We ran r2SCAN on r2SCAN+rVV10 geometries on a surface Hf atom (bonded to 7 O, and to F of the adsorbate; 1.6 Å below the adsorbate-free surface's top heavy atom) beside intact adsorbed SiF2 on amorphous HfO$_2$ surface at a coverage of 6.7 OH per nm² (surface coverage 0.84 nm⁻²) (remark: one small patch, and a learned potential made the glass) and found that its Bader charge on Hf in the ground state is 2.69 e and its QTAIM charge of Hf in the presence of the core hole, including the hole's charge is 2.83 e.